Relaxed structures from a DFT study of the aqueous cleavage of the Cd-Se bond of Cd(OH)(H2O)2-SeH (a cluster model of CdSe) by HBr; 3 further explicit waters, its parts already together

They can include metastable forms and fragments. Learned potentials proposed many of the starting structures.

The reactants' complex (1 Br, 1 Cd, 13 H, 6 O and 1 Se atoms, singlet), relaxed in B3LYP-D4 in a continuum of water:
22
pbc="F F F"
O -1.254 1.471 0.582
Cd -1.624 -0.685 1.336
O -1.422 -1.523 -0.81
O 0.62 -0.973 1.799
Se -3.511 -1.398 2.885
Br 1.682 -2.732 -0.817
O -0.883 0.836 -2.065
O 1.468 1.481 0.961
O 1.793 0.493 -1.575
H -1.25 1.402 -0.402
H -1.316 -0.732 -1.396
H -0.557 -1.992 -0.877
H 1.003 -1.571 1.115
H 1.043 -0.095 1.624
H -2.689 -1.193 4.092
H 1.865 -0.479 -1.423
H -1.147 1.186 -2.929
H 0.104 0.791 -2.062
H -0.312 1.663 0.805
H 2.138 2.092 1.303
H 1.739 1.244 0.041
H 2.513 0.715 -2.186

The products' complex (1 Br, 1 Cd, 13 H, 6 O and 1 Se atoms, singlet), relaxed in B3LYP-D4 in a continuum of water:
22
pbc="F F F"
O 1.698 -0.105 -0.014
Cd 0.454 1.822 0.157
O -1.716 1.031 0.018
O 0.646 1.742 -2.211
Se 0.313 -1.538 -2.784
Br 0.929 4.341 0.457
O 0.346 1.229 2.46
O 0.451 -1.449 2.041
O -1.402 -1.663 0.065
H 1.44 -0.687 0.74
H -2.124 1.275 -0.828
H -1.691 0.038 0.024
H -0.092 2.192 -2.653
H -0.869 -1.803 -0.759
H 1.615 -2.231 -2.76
H 1.363 -0.575 -0.815
H 0.311 0.242 2.496
H -0.482 1.539 2.859
H 0.669 -2.229 2.572
H -0.289 -1.704 1.439
H -2.16 -2.264 -0.006
H 0.586 0.796 -2.497

An intermediate (1 Br, 1 Cd, 13 H, 6 O and 1 Se atoms, singlet), relaxed in B3LYP-D4 in a continuum of water:
22
pbc="F F F"
O -0.33 -0.773 -1.448
Cd -1.765 0.695 -0.302
O -0.276 1.191 1.431
O 1.418 2.7 -0.187
Se -3.646 -0.724 0.752
Br -1.565 2.809 -1.83
O -0.859 -2.721 0.451
O 2.165 0.103 -0.742
O 1.156 -1.126 1.601
H -0.427 -1.603 -0.929
H 0.222 0.348 1.603
H 2.942 0.007 -1.313
H 1.661 -0.846 0.809
H 0.714 2.986 -0.803
H -4.194 -1.123 -0.557
H 0.6 -0.477 -1.286
H -0.978 -3.683 0.421
H -1.746 -2.343 0.642
H 2.045 1.07 -0.597
H 1.966 3.484 -0.027
H 0.502 -1.774 1.26
H 0.395 1.801 1.052

The products' complex (1 Br, 1 Cd, 13 H, 6 O and 1 Se atoms, singlet), relaxed in B3LYP-D4 in a continuum of water:
22
pbc="F F F"
O 0.945 -0.892 -0.212
Cd -0.01 1.271 -0.056
O -2.003 -0.027 -0.315
O 0.387 1.099 -2.407
Se -1.096 -1.867 -2.969
Br -1.028 3.692 0.009
O -0.053 0.821 2.279
O 0.071 -1.924 2.204
O 2.294 1.908 0.176
H 0.669 -1.393 0.589
H -2.754 0.507 -0.618
H -1.811 -0.648 -1.064
H -0.127 1.749 -2.912
H 2.841 1.118 0.316
H -0.205 -2.914 -2.433
H 0.477 -1.317 -0.959
H -0.068 -0.159 2.388
H -0.874 1.142 2.683
H 0.656 -2.415 2.803
H -0.765 -2.419 2.199
H 2.436 2.452 0.968
H 0.019 0.218 -2.671

The reactants' complex (1 Br, 1 Cd, 13 H, 6 O and 1 Se atoms, singlet), relaxed in B3LYP-D4 in a continuum of water:
22
pbc="F F F"
O -0.481 2.394 0.797
Cd -1.112 0.078 1.19
O -1.255 -2.28 0.675
O 1.19 -0.262 1.184
Se -2.714 0.331 3.186
Br 1.67 -2.975 -0.7
O 0.788 -0.241 -2.325
O -1.585 0.215 -1.084
O 1.747 1.708 -0.656
H 0.842 -0.323 -3.29
H -0.42 -2.588 0.251
H -1.324 -2.792 1.497
H 1.413 -1.096 0.711
H 1.568 0.453 0.619
H -3.018 -1.111 3.233
H 2.577 2.144 -0.898
H -1.869 1.115 -1.311
H 1.51 1.108 -1.402
H -0.224 2.826 1.627
H 1.106 -1.102 -1.962
H -0.756 0.062 -1.607
H 0.347 2.335 0.264
